First-principles data

formula & space group & case & functional & result \\
\hline
yttrium tungsten boride (YWB4) & #65 & (131) slab & r2SCAN+rVV10 & E_surf 2.7 J/m² \\
scandium zirconium nitride (Sc4ZrN4) & #87 & - & DFT-r2SCAN & crystallographic density Dx 4.67 g/cm3; energy above the lowest-energy combination of other phases 52 meV/atom; cohesive energy (E_coh) 6.44 eV per atom; DOS at the Fermi level 0.27 per eV per atom \\
intermetallic Ti2Re & #139 & - & DFT-r2SCAN & mean atomic volume 16 Å^3/atom \\
lithium titanium tantalum nitride (Li8Ti3TaN8) & #164 & - & DFT-r2SCAN & net spin moment 0.0 μB/atom \\
ScTa2CN2 & #166 & - & revTPSS & crystallographic density Dx 11.44 g/cm3; DOS at the Fermi level 0.43 per eV per atom \\
Au5Si3 & Pnc2 & - & DFT-r2SCAN & vF (rms) 6.25 10⁵ m/s; plasma energy along the a direction 3.97 eV; b-axis plasma frequency 4.20 eV; unscreened plasma frequency along c 3.43 eV \\
lithium dysprosium niobium oxide (LiDy2NbO6) & #146 & - & HSEsol & crystallographic density Dx 6.96 g/cm3; energy above the lowest-energy combination of other phases 73 meV/atom \\
AlSeBr & #160 & - & HSE06+D3 & calculated bandgap energy 3.8 eV \\
CdIn & I41/a & - & DFT-r2SCAN & E_form 0.0 eV per atom \\
ScSbTe3 & #62 & (103) slab & r2SCAN+rVV10 & E_surf 0.3 J/m² \\
ordered BeSn0.5Ge0.5P2 & #82 & temperature: 300 & DFT-r2SCAN & lattice contribution to the thermal conductivity at 300 K, maximized over direction (Boltzmann equation, r2SCAN functional) 41.52 W/m·K; mean κ_lat at 300 K with no phonon–isotope scattering (r2SCAN phonon BTE) 47.15 W/m·K; fractional four-phonon contribution to the inverse lifetime of heat-carrying phonons at 300 K from Boltzmann transport theory at the r2SCAN level 5.2 %; phonon MFP at 50% of cumulative κL at 300 K from the Boltzmann transport equation with r2SCAN 420.1 nm; κph,a (300 K, r2SCAN BTE) 41.52 W/m·K; BTE-calculated b-direction phonon thermal conductivity κph at 300 K in r2SCAN 41.52 W/m·K \\
SnBrF & #33 & - & DFT-r2SCAN & mean atomic volume 26 Å^3/atom \\